First-principles data

With r2SCAN ΔSCF on r2SCAN+rVV10 geometries, we obtain for a surface Hf atom (bonded to 6 O, and to O of the adsorbate; 1.0 Å below the adsorbate-free surface's top heavy atom) beside the adsorbed product of the step O-Hf(NMe2)3* + H2O → O-Hf(NMe2)2(OH)* + HNMe2 (earlier: Hf(NMe2)4 binds at O-H and loses NMe2 as HNMe2) on OH-terminated m-HfO₂(001) (7.6 bridging OH nm⁻²) (adsorbed at an areal density of 0.95/nm²) (remark: its lab check passed, but had no case like this; its calibration, in a metal, may not carry over; the product may have lower forms; less sure for a transition metal in a compound) a Hf 4f7/2 core-level binding energy (CLBE, from the surface's pre-adsorption vacuum level, aligned to one measured peak) of 21.32 eV.